HSE predicts that an YSc₂N₃(100) slab [Cmcm] (5.7-Å-thick slab) has a calculated band gap of 2.20 eV.
GGA-PBEsol gives the neutral S self-interstitial in CdSb₆S₈I₄ [P-1] (supercell size: 38 atoms, reference: pure elements) (remark: doubtful: this method may have relaxed the cell to another structure than the given one) a defect formation enthalpy ΔHf of 0.65 eV.
HSE gives a neutral missing S atom (next to 1 Ag and 3 Cr) in Ag₂Cr₃TaS₈ [R-3m] (supercell size: 28 atoms, reference: pure elements) (remark: doubtful: it includes the strain energy of another functional's geometry) a defect formation enthalpy ΔHf of 2.49 eV.
BEEF-vdW predicts that neutral Si on the Cr site in LaCr₂Si₂C [P4/mmm] (24-atom host supercell) has a DOS within ~0.4 eV of EF of 0.641 states/eV per atom, a spin polarization P close to the Fermi level of 4.86 %, a total spin magnetic moment of the cell of 3.874 μ_B and a maximum atom-resolved spin moment of 0.862 μ_B.